First-principles data

clean Ru(0001) vs. amorphous SiO2 with 4.1 OH/nm², initial uptake of (1,3-cyclohexadiene)(p-cymene)ruthenium after the inhibitor acetylacetone (enol) (100 Pa; a layer with a one-molecule gap in each cell wherever it stays), precursor partial pressure 10 Pa; transition-state theory on r2SCAN+rVV10 (no better than guessing on published processes) (remark: this method missed its lab check on sticking probabilities; first steps on ideal surfaces, not a film's selectivity; one patch of a glass that a learned potential made; the limits are for a further step that takes 1 s or no time; the slab has a lower form; this approach missed its lab check on selectivity; uptake on Ru(0001) is rough; uptake on SiO2 may be too low); lower limit of log10 of the uptake-rate ratio Ru(0001)/SiO2 at 150 °C: -0.5; lower limit of log10 of the uptake-rate ratio Ru(0001)/SiO2 at 250 °C: -0.4; lower limit of log10 of the uptake-rate ratio Ru(0001)/SiO2 at 350 °C: -0.3; upper estimate of log10 of the uptake rate on Ru(0001) relative to SiO2 at 150 °C: 5.3; upper estimate of log10 of the uptake rate on Ru(0001) relative to SiO2 at 250 °C: 6.9; upper estimate of log10 of the uptake rate on Ru(0001) relative to SiO2 at 350 °C: 8.0